{"compound": "La2Au3Zn6", "space_group": "P31m", "system": "neutral Au-on-Zn antisite (8-fold site), 33-atom cell, from the pure elements", "method": "DFT (r2SCAN)", "E_form [eV]": -0.5}
{"compound": "cubic Ni3Ga7", "space_group": "Im-3m", "system": "neutral missing nickel atom (V_Ni), supercell of 40 atoms, under gallium-rich conditions", "method": "r²SCAN+rVV10", "E_form [eV]": 0.5}
{"compound": "monoclinic europium orthophosphate (EuPO4)", "space_group": "P21/c", "system": "neutral missing oxygen atom (V_O) (site 4 of 4), 24-atom supercell, referenced to the pure elements", "method": "DFT (r2SCAN)", "E_form [eV]": 3.6}
{"compound": "monoclinic Zr4ZnO2", "space_group": "P21/m", "system": "neutral missing zirconium atom (V_Zr) (16-fold site), 28-atom supercell, referenced to the pure elements", "method": "r²SCAN+SOC", "remark": "doubtful: it includes the strain energy of another functional's geometry", "E_form [eV]": 2.2}